DFT results

compound & space group & system & method & remark & result \\
\hline
L12 Ir$_3$Ta & - & relaxed using the r2SCAN functional & r2SCAN + Boltzmann transport with a constant relaxation time & this method missed its lab check on Hall coefficients for a constant mean free path & weak-field ordinary Hall coefficient at 295 K 3.05 ×10⁻¹⁰ m³/C \\
zinc-blende InP & F-43m & interstitial Cr & r2SCAN+rVV10 with HSE06 band edges & a lower state may be missing; a charge may not be stable & zero-phonon transition energy for electron capture by the q = +2 defect 1.24 eV; structural relaxation energy after a defect of charge +2 captures an electron 0.16 eV; mean phonon energy E$_{ph}$ for capture of an electron by the +2 charge state 32 meV; lower limit on the Huang–Rhys factor for electron capture by a center of charge +2 5.0; classical barrier for nonradiative electron capture in the +2 charge state 1.82 eV; emission bandwidth at 300 K for electron capture by a center of charge +2 0.23 eV \\
elementary step Ta(C$_2$H$_5$)Br$_4$* + * → Ta(C$_2$H$_4$)Br$_4$* + H* on Al$_3$Ta(110) with Al termination & - & - & optB88-vdW//rev-vdW-DF2 & this method puts whole depositions too far uphill & reaction energy for separately adsorbed reactants and products 0.36 eV \\
AlN & - & Sr$_{\mathrm{Al}}$ defect & r2SCAN with HSE06 band edges & a further charge may be stable; this method missed its lab check & most positive stable charge state 0.00 e; lowest stable charge state q -1 e \\
[Si(C$_4$H$_3$O$_5$)(OH)$_3$]2− in water & - & tetrahedral, singlet, ligand bound by 1 alcohol O; ligand, in any protonation state: L-malate & B3LYP-D4/C-PCM with no outer waters & - & bond length from Si to the ligand's alcohol O 1.636 Å; minimum silicon–oxygen bond length to an OH ligand 1.632 Å; length of the longest silicon–hydroxide bond 1.649 Å \\
Ta & Im$\bar{3}$m & free-standing wire, 1.32 nm across and running along [100],, 25 atoms per unit cell, T = 300 K, transport along the wire axis & RPBE on rescaled r2SCAN geometries & not checked against measurements; functionals differ widely on its moments & conductance in the ballistic limit 22.7 G₀; ballistic electrical conductance divided by cross-section area 1.26 ×10¹⁵ S/m²; ratio of ballistic conductance per cross-sectional area to that of the bulk 0.724; electrical conductivity normalized to the bulk value for the same constant relaxation time 0.523; G↑/(G↑ + G↓) in the ballistic limit (↑ = majority spin) 51 % \\
gas-phase reaction BCl2(SH) → BCl2 + SH & - & - & ωB97M-V//PBE0-D3(BJ) in PySCF & not checked against measurements & bond dissociation enthalpy, ΔH_298 445.3 kJ/mol \\
gaseous CH3OCFCF3 & - & - & ωB97M-V//ωB97X-D3(BJ) & not checked against measurements & IE_ad 7.40 eV \\